Calculated properties

formula & symmetry & case & method & remark & result \\
\hline
In$_{4}$PAs$_{3}$ & Cmm2, #35 & Sn-on-As substitution (SnAs) (site 2 of 3), 16.7% Sn doping & PBE & - & calculated gap between filled and empty levels 0.000 eV \\
Al2O3 & Pnnm & P substituting for O (2-fold site), 8.33% P & HSE06@PBE & - & calculated gap between filled and empty levels 1.926 eV; net spin moment of the cell 1 μB; largest spin moment on one atom 0.293 μB \\
In$_{3}$P$_{2}$As & P3m1, #156 & neutral As vacancy (VAs), 24 atoms per supercell & PBEsol & doubtful: the moment doesn't fit the electron count, so bands are partly filled on this k-mesh & calculated gap between filled and empty levels 0.000 eV \\
GeSiO4 & Cmmm & N substituting for O (next to 1 Ge and 2 Si), under +2% of biaxial strain in the (001) plane ({001} on the underlying tetragonal axes), 6.25% N & r2SCAN & - & calculated gap between filled and empty levels 1.716 eV \\
chalcopyrite cadmium germanium arsenide & - & Ga-on-Ge substitution (GaGe), 1-in-8 replacement & r2SCAN & - & calculated gap between filled and empty levels 0.000 eV \\
In6GaAs7 & P1 & - & PBEsol & - & calculated gap between filled and empty levels 0.024 eV \\
In$_{2}$GaAlAs$_{4}$ & R3m, #160 & Ge-on-In substitution (GeIn) (site 2 of 2), 25% Ge doping & PBEsol & - & calculated gap between filled and empty levels 0.000 eV \\
In$_{2}$AlAsSb$_{2}$ & P3m1, #156 & neutral In vacancy (VIn) (next to 1 As and 3 Sb), +2% biaxial strain in the (0001) plane of the ordered structure, 24-atom supercell & PBEsol & - & calculated gap between filled and empty levels 0.000 eV \\
Ga4P3As & Amm2 & neutral Ga vacancy (next to 4 P), 32-atom cell & PBEsol0 & - & calculated gap between filled and empty levels 0.000 eV; largest spin moment on one atom 0.184 μB \\
hexagonal Sn2RbAsBr2 & #187 & Se-for-Br substitution, 1 in 8 & LDA & - & calculated gap between filled and empty levels 0.000 eV \\
rhombohedral Cd4SSeTe2 & R3m & neutral S-on-Se antisite defect (S_Se), 32-atom cell & PBEsol & - & calculated gap between filled and empty levels 0.000 eV \\
KSnAs & P6$_{3}$mc, #186 & Ga-on-Sn substitution (GaSn), 1-in-8 replacement & HSEsol & - & calculated gap between filled and empty levels 0.131 eV; net spin moment of the cell 1 μB; largest spin moment on one atom 0.157 μB \\
In$_{2}$GaAsSb$_{2}$ & Imm2, #44 & - & PBEsol & - & calculated gap between filled and empty levels 0.000 eV \\
boron phosphide & R$\bar{3}$m, #166 & Ge-on-P substitution (GeP), 6.25% Ge doping & PBE & - & calculated gap between filled and empty levels 0.000 eV \\
HfSnSSe$_{3}$ & P3m1, #156 & Sb-on-Se substitution (SbSe) (site 1 of 3), 1-in-12 replacement & PBE+D3(BJ) & doubtful: the moment doesn't fit the electron count, so bands are partly filled on this k-mesh & calculated gap between filled and empty levels 0.000 eV \\
InAlSb$_{2}$ & I$\bar{4}$2d, #122 & neutral In on the Sb site (InSb), 32 atoms per supercell & PBEsol+D3(BJ) & - & calculated gap between filled and empty levels 0.000 eV \\
manganese pyrovanadate & C2/m, #12 & - & PBEsol & - & calculated gap between filled and empty levels 0.000 eV \\
Sn$_{5}$Si$_{3}$ & P$\bar{4}$3m, #215 & - & PBE & - & calculated gap between filled and empty levels 0.000 eV \\
Li4AgCl5 & I4/mmm & Se substituting for Cl (next to 1 Ag and 5 Li), 10% Se & PBE & - & calculated gap between filled and empty levels 0.000 eV \\
TiSnS$_{3}$Se & P3m1, #156 & In-on-Ti substitution (InTi) (next to 3 S and 3 Se), 1-in-6 replacement & optB86b-vdW & - & calculated gap between filled and empty levels 0.000 eV \\
Ga$_{3}$Al$_{2}$As$_{2}$Sb$_{3}$ & Cm, #8 & neutral As vacancy (VAs), 30 atoms per supercell & PBEsol & - & calculated gap between filled and empty levels 0.000 eV \\
defect pyrochlore silver antimonate & - & - & PBE & - & calculated gap between filled and empty levels 0.101 eV \\
Hf4SSe6Te & Pm & - & LDA & - & calculated gap between filled and empty levels 0.000 eV \\
cubic strontium disilicide & - & - & PBE+D3 & - & calculated gap between filled and empty levels 0.040 eV \\
InGa$_{2}$As$_{2}$Sb & Imm2, #44 & Si-on-Ga substitution (SiGa), -1% biaxial strain in the (001) plane (indexed on the ordered cell), 10% Si doping & r2SCAN & - & calculated gap between filled and empty levels 0.000 eV \\
In$_{3}$Ga$_{2}$Al$_{3}$N$_{8}$ & P3m1, #156 & Si-on-Ga substitution (SiGa) (site 2 of 2), 1-in-6 replacement & SCAN & - & calculated gap between filled and empty levels 0.000 eV \\
Bi$_{5}$Sb$_{3}$ & R3m, #160 & - & HSE06 & doubtful: the step to a band edge, which was taken from another method's bands, may not hold here & calculated gap between filled and empty levels 0.000 eV \\
In2AlAs3 & P3m1 & Sn substituting for Al, 1 in 4 & PW91 & - & calculated gap between filled and empty levels 0.000 eV \\
Si$_{2}$GeSn & Pmm2, #25 & neutral Sn interstitial (Sn$_{\mathrm{i}}$), 32 atoms per supercell & r²SCAN+rVV10 & - & calculated gap between filled and empty levels 0.000 eV \\
InGa$_{3}$As$_{4}$ & P3m1, #156 & Se-on-As substitution (SeAs) (site 7 of 8), 1-in-24 replacement & r2SCAN & - & calculated gap between filled and empty levels 0.000 eV \\
In$_{2}$AlN$_{3}$ & P3m1, #156 & C-on-N substitution (CN) (site 1 of 6), 16.7% C doping & PBEsol & - & calculated gap between filled and empty levels 0.000 eV \\
In$_{4}$P$_{2}$AsSb & P1, #1 & - & PBEsol & - & calculated gap between filled and empty levels 0.030 eV \\